DFT results

compound, space group, case, measured, method, remark, result
Ag5Ba2S6Y, "C2/m, monoclinic", -, -, r2SCAN with spin–orbit coupling, -, undoped Seebeck coefficient (900 K) -542 μV/K
BiCoO6Se, "P-31c, trigonal", at a temperature of 300 K, -, r2SCAN+U, -, frequency below which heat is carried (50%) 86 cm-1; frequency below which heat is carried (90%) 349 cm-1
FeIr3, "Pm-3m, cubic", -, "density = 19.3 g/cm³ (chengdeite, X-ray density)", r2SCAN, -, zero point swelling 0.27 % of volume; volume at 300 K 13.89 Å³/atom; density at 300 K 18.90 g/cm³; static bulk modulus 304 GPa; bulk modulus at 0 K 300 GPa; bulk modulus at 300 K 294 GPa
CuAuSeS3, P21/m, -, -, r2SCAN, -, electron Frohlich coupling 0.161; electron polaron binding 3.1 meV; electron polaron mass 0.86 m_e; hole Frohlich coupling 0.169; hole polaron binding 3.3 meV; hole polaron mass 1.2 m_e
chalcopyrite magnesium germanium arsenide, -, at a temperature of 300 K, -, r2SCAN, -, lattice thermal conductivity 16 W/(m K); isotopically pure lattice thermal conductivity 16 W/(m K); lattice thermal conductivity in 100 nm grains 6.8 W/(m K); lattice thermal diffusivity 10 mm²/s; isochoric heat capacity 1.55 MJ/(m³ K); heat capacity weighted anharmonic linewidth percent of frequency 0.60
Be2CuGaTe4, "I-42m, tetragonal", -, -, r2SCAN and r2SCAN+rVV10, signs depend on the cell's orientation, electrons' part of the Pockels coefficient (r63) -2.00 pm/V; electrons' part of the Pockels coefficient (r41) -2.00 pm/V
ordered Ga1.5Al0.5O3, "R-3, rhombohedral", free holes, -, HSE06 with spin–orbit coupling, -, Seebeck coefficient at 300 K (doping 1e+18 per cm³) 719 μV/K; Seebeck coefficient at 300 K (doping 1e+19 per cm³) 521 μV/K; Seebeck coefficient at 300 K (doping 1e+20 per cm³) 325 μV/K; Seebeck coefficient at 300 K (doping 1e+21 per cm³) 146 μV/K
CrIn3O6, "R-3, rhombohedral", -, -, r2SCAN+U, -, highest phonon frequency 671 cm-1; mean phonon frequency 350 cm-1; Debye temperature of the mean phonon frequency 671 K; widest phonon gap 14 cm-1; zero point energy 65.1 meV/atom; isochoric specific heat at 298 K 0.392 J/(g K)
BaFe4O7, "P6_3/m, hexagonal", at a temperature of 300 K, -, r2SCAN+U, -, lattice thermal conductivity within one 100 nm grain (a) 3.1 W/(m K); lattice thermal conductivity within one 100 nm grain (b) 3.1 W/(m K); lattice thermal conductivity within one 100 nm grain (c) 2.3 W/(m K)
AgIn(SeO4)2, C2/m, -, -, r2SCAN, -, static dielectric constant 8.4
Ca2LuNbO6, "P2_1/c, monoclinic", at a temperature of 300 K, -, r2SCAN, -, lattice thermal conductivity 3.1 W/(m K); isotopically pure lattice thermal conductivity 3.1 W/(m K); lattice thermal conductivity in 100 nm grains 2.4 W/(m K); lattice thermal diffusivity 1.2 mm²/s; isochoric heat capacity 2.60 MJ/(m³ K); heat capacity weighted anharmonic linewidth percent of frequency 3.0
Al7N8Y, "Cm, monoclinic", -, -, r2SCAN, -, band gap's slope at 300 K -0.76 meV/K; band gap's zero point shift -509 meV; band gap's shift at 300 K -632 meV; band gap's change from 0 to 300 K -123 meV; mean electronic permittivity 4.60
PZO, "R-3, rhombohedral", free holes, -, r2SCAN with spin–orbit coupling, -, highest power factor over relaxation time (300 K) 6.3 ×10¹⁰ W/(m K² s); highest power factor over relaxation time (600 K) 16 ×10¹⁰ W/(m K² s); highest power factor over relaxation time (900 K) 24 ×10¹⁰ W/(m K² s)
AsGaInP, "R3m, rhombohedral", free holes, -, HSE06 with spin–orbit coupling, -, Seebeck coefficient at 900 K (doping 1e+18 per cm³) 332 μV/K; Seebeck coefficient at 900 K (doping 1e+19 per cm³) 382 μV/K; Seebeck coefficient at 900 K (doping 1e+20 per cm³) 214 μV/K; Seebeck coefficient at 900 K (doping 1e+21 per cm³) 86 μV/K
Mg3P3Y, "P6_3/mmc, hexagonal", -, -, r2SCAN, has imaginary modes, electronic permittivity 8.05; refractive index 2.84; birefringence 0.074; reflectance below the gap 0.229; electronic polarisability 26.0 Å³ per formula unit; highest polar longitudinal frequency 463 cm-1
CuF2Se6, "P-1, triclinic", -, -, r2SCAN+rVV10, -, mean phonon frequency (Cu) 172 cm-1; mean phonon frequency (Se) 142 cm-1; mean phonon frequency (F) 225 cm-1
Ca2Pd2Ag, Immm, -, -, r2SCAN, -, rms displacement along one axis at 0 K (Ca) 0.055 Å; rms displacement along one axis at 0 K (Pd) 0.043 Å; rms displacement along one axis at 0 K (Ag) 0.045 Å
spinel MgRh2O4, Fd-3m, -, -, r2SCAN, -, static dielectric constant 9.7
Ra3S5Ti, "I4/mcm, tetragonal", -, -, r2SCAN+rVV10, -, isochoric specific heat at 298 K 0.235 J/(g K)
CsAs4F13, I-4, -, -, r2SCAN, signs depend on the cell's orientation, second-harmonic coefficient (d31) 0.58 pm/V; second-harmonic coefficient (d14) 0.32 pm/V
YHSe, P-6m2, -, -, r2SCAN, -, isochoric specific heat at 298 K 0.311 J/(g K)
MgMoO6Sc2, "P1, triclinic", -, -, r2SCAN+U and HSE06, -, static dielectric constant 16.0
defect chalcopyrite cadmium gallium selenide, "I-4, tetragonal", free holes, -, HSE06 with spin–orbit coupling, -, Seebeck coefficient at 600 K (doping 1e+18 per cm³) 642 μV/K; Seebeck coefficient at 600 K (doping 1e+19 per cm³) 446 μV/K; Seebeck coefficient at 600 K (doping 1e+20 per cm³) 262 μV/K; Seebeck coefficient at 600 K (doping 1e+21 per cm³) 114 μV/K
CuMg14AlO16, Pmmm, -, -, r2SCAN, without LO-TO splitting, highest zone-center phonon frequency 686 cm⁻¹